First-principles data

According to rev-vdW-DF2, atomic I coadsorbed with a pre-existing CH3 adlayer (7.9 nm⁻²) on Si-terminated TaSi2(10-12) (1.53 nm² surface supercell) (remark: the surface itself rearranges; an adsorbed state may be short-lived; the layer has a lower arrangement that the search missed) has a shortest I-Ta distance (adsorbate I, surface Ta) of 2.95 Å and a shortest I-Si distance (adsorbate I, surface Si) of 3.04 Å.